First-principles data

compound	system	theory	remark	E_TS(covered) − E_TS(clean), both relative to the gas phase [eV]
the reaction chd* → cyclo[CH2CHCHCHCHCH]* + H* on Ru(0001) precovered with 9.8 O per nm²	1.02 nm² cell, chd: 1,3-cyclohexadiene	r2SCAN+rVV10//rev-vdW-DF2	the same calculation in rev-vdW-DF2 missed its lab check on clean surfaces' barriers	1.20